Simulation summary

We ran HSE06 on CaSmCuO3Cl in P4/nmm and found that its electronic contribution to the dielectric constant is 4.15, its refractive index is 2.04, its birefringence is 0.188, its sub-bandgap reflectance is 0.117 and its αe is 12.5 Å³ per formula unit.
When CaPdZnSi2 in I-4m2 is calculated with r²SCAN, the temperature coefficient of resistance (TCR) at 300 K is 0.38 % per K, the 77 K resistivity is 1.6 μΩ·cm, the ρ_wire (8 nm, 300 K, best of three axes) is 25 μΩ·cm, the current-weighted MFP at 300 K is 14 nm, the Drude momentum relaxation time at 300 K is 16 fs and the κe (Wiedemann–Franz, 300 K) is 65 W m⁻¹ K⁻¹.